DFT results

HSE03 predicts that La2VAsO8 [I-4m2] (remark: doubtful: it includes the strain energy of another functional's geometry) has an energy of mixing from LaVO4 and LaAsO4 in the I41/amd structure of -0.343 meV/atom.